Calculated properties

r2SCAN+rVV10 run on K₂BeSe₂ (No. 72) finished: c-axis hole effective mass = 0.86 mₑ, hole effective mass along the b axis = 2.9 mₑ, m*_h,a = 12 mₑ
r2SCAN run on Zr2SiAsS2 (P-4m2) finished: heat of formation = -1.3 eV per atom